S3 Se1 Sn1 Zr1 in Cm, free-standing 2D crystal, 1 layer by rVV10 (remark: doubtful: the smearing may have much effect on the result) => ionization potential 6.41 eV
AgInSe$_{2}$ (AISe), thin film exposing the (11-20) face, about 9 Å thick (on the ordered crystal's own axes), with Te for the outermost Se by BEEF-vdW => ionization potential 5.49 eV
Ba1 P1 Zn1 in C2/m, (1 0 0) slab, 11.4 Å film by HSEsol+SOC (remark: doubtful: this k-mesh is coarse for a metal) => ionization potential 3.34 eV
Mn2 O8 Sn1 Sr2 in C2/m, (1 1 0) slab, 5.2 Å film by HISS => ionization potential 6.58 eV
ordered GeS$_{0.25}$Se$_{0.75}$, free-standing 2D crystal by PBEsol+SOC => ionization potential 4.33 eV
InGaAl3P5 in Imm2, (100) surface, 7.8 Å film by optB88-vdW => ionization potential 5.64 eV
ordered Ga$_{0.5}$Al$_{0.5}$Se$_{0.5}$S$_{0.5}$ in P3m1, free-standing 2D crystal, 2 layers by r²SCAN (remark: doubtful) => ionization potential 5.14 eV
ordered GaSe$_{0.5}$S$_{0.5}$ in R3m, free-standing 2D crystal, 4 layers by DFT-LDA (remark: doubtful) => ionization potential 5.03 eV
Ga5 In1 N6 in C2, (1 0 0) slab, 14.6 Å film by GGA-PBEsol => ionization potential 5.84 eV
Cu2 S3 Se1 Si1 Zn1 in Cm, (0 1 0) slab, 11.1 Å film by GGA-PBEsol => ionization potential 5.59 eV
Cd4 Na1 P3 in R-3m, (11-20) slab, 6.5 Å film by sX-LDA => ionization potential 4.99 eV
Hf1 O6 Pb1 Sr2 in P2$_{1}$/c, (0 1 0) slab, 8.8 Å film by r²SCAN => ionization potential 6.35 eV
Ac1 Cs1 S1 Se1 in R3m, (11-20) slab, 6.7 Å film by HSE => ionization potential 4.33 eV
Cs1 O1 Rb1 in R3m, (11-20) slab, 6.2 Å film by GGA-PBEsol => ionization potential 2.38 eV
SrGaAlS4 in P4/nbm, (100) surface, 11.0 Å film by r²SCAN => ionization potential 6.67 eV
BiVO$_{4}$ (bismuth orthovanadate) in Pbcn, (0 1 0) slab, 17.8 Å film by HSE => ionization potential 8.35 eV
Hf1 O6 Pb2 Ru1 in I4/m, (1 0 0) slab, 11.3 Å film by HSEsol (remark: doubtful: the cell may not be fully relaxed) => ionization potential 5.49 eV
BiGaO3 in Pcca, (001) surface, 19.8 Å film by vdW-DF => ionization potential 4.78 eV
Ca1 H4 Pt1 in Immm, (1 0 0) slab, 7.7 Å film by HISS+SOC => ionization potential 6.23 eV
Al4 In1 N2 P3 in R3m, (11-20) slab, 3.6 Å film by GGA-PBEsol => ionization potential 5.60 eV
monoclinic cobalt metagermanate, (0 0 1) slab, 9.9 Å film by GGA-PBEsol => ionization potential 5.46 eV
Ag1 Cd1 Ga1 Te3 in Cm, (0 1 0) slab, 4.4 Å film by HISS+SOC => ionization potential 5.85 eV
O7 Ti2 V2 in P-1, (0 1 0) slab, 5.0 Å film by HSE => ionization potential 6.28 eV
Ni2PtF8 in C2/m, (100) surface, 9.2 Å film by HISS (remark: not the ground state) => ionization potential 9.57 eV
Al2 Ga2 N1 P3 in R3m, (11-20) slab, 5.5 Å film by mBEEF => ionization potential 5.79 eV
La1 O2 Te1 Y1 in I4mm, (1 0 0) slab, 8.0 Å film by rVV10 => ionization potential 2.96 eV
Sb3 Sc1 Se4 Te2 in Cm, free-standing 2D crystal, 2 layers by HSE (remark: doubtful) => ionization potential 5.99 eV
Cl6 Mg1 V2 in C2/m, free-standing 2D crystal, 1 layer by HSE12 (remark: not the ground state) => ionization potential 6.93 eV
Ca1 Cu2 Ge1 S4 in I-42m, (1 0 0) slab, 8.7 Å film by r²SCAN => ionization potential 5.08 eV
ScSe2 in P-1, sheet, 2 layers by HISS+SOC => ionization potential 6.98 eV
As1 B4 N1 P2 in Cm, (0 1 0) slab, 6.1 Å film by GGA-PBEsol => ionization potential 5.64 eV
Cd2 Hg1 Se2 Te1 in Cm, (0 1 0) slab, 11.0 Å film by GGA-PBEsol => ionization potential 5.37 eV